First-principles data

Compound	Space group	System	Functional	Remark	Result
Ge2Sc2S2Te3	R3m	-	rVV10	without LO-TO splitting	highest zone-center phonon frequency 337 cm⁻¹
GaGe$_2$SbSe$_5$	P3m1, trigonal	-	DFT-LDA	doubtful: it includes the strain energy of another functional's geometry	formation energy -0.3 eV per atom
CdMgTe$_4$Zn$_2$	I$\bar{4}$2m, tetragonal	-	HSE06 hybrid DFT	-	computed band gap 2.2 eV
Ta4AlW5	P4/mmm	-	GGA-PBEsol	-	density of states within about 0.2 eV of the Fermi level 0.712 states/eV per atom
Ir$_3$LaRh$_2$	P6/mmm, hexagonal	-	GGA-PBEsol	-	bulk modulus 229 GPa
BaMgO$_2$	P3$_1$21, trigonal	-	PBEsol+D3	-	lowest optical phonon at the zone centre (negative if imaginary) 80.38 cm⁻¹
Al$_2$Sb$_2$Sr	R$\bar{3}$m, rhombohedral	-	HSE06 hybrid DFT	doubtful: it includes the strain energy of another functional's geometry	formation energy -0.6 eV per atom
IrNbNi$_2$Ta$_2$	I4mm, tetragonal	-	DFT-LDA	-	computed band gap 0.0 eV
AgAlPdPt	I4/mmm, tetragonal	-	DFT-LDA	-	density of states within about 0.2 eV of the Fermi level 0.271 states/eV per atom
CuTa$_3$	Pm$\bar{3}$n, cubic	-	r2SCAN meta-GGA	-	density of states within about 0.2 eV of the Fermi level 1.338 states/eV per atom; shear modulus (Hill average) 75.04 GPa; Young's modulus (Hill average) 199.8 GPa; elastic constant C11 364.4 GPa; elastic constant C12 114.1 GPa; elastic constant C44 52.58 GPa
LaNRu$_2$Si$_2$	I4/mmm, tetragonal	-	r2SCAN meta-GGA	-	volume 16 Å³ per atom
Au$_3$K$_3$P$_2$	R$\bar{3}$m, rhombohedral	-	GGA-PBEsol	without LO-TO splitting	highest zone-center phonon frequency 345 cm⁻¹
B20 PtAl	P213	-	HSE06 hybrid DFT	-	volume 14 Å³ per atom
BaBiMoO$_6$	P312, trigonal	on the lattice of BaMoSbO6	r2SCAN meta-GGA	-	density of states within about 0.2 eV of the Fermi level 0.298 states/eV per atom
AlAuTe$_4$Zn$_2$	I$\bar{4}$2m, tetragonal	-	mBJ	-	hole mass (harmonic mean over directions) 0.406 m_e
CaH$_6$LuNa	P$\bar{6}$, hexagonal	-1.5% biaxial strain in the (0001) plane, other dimensions held	GGA-PBEsol	-	computed smallest direct gap 3.494 eV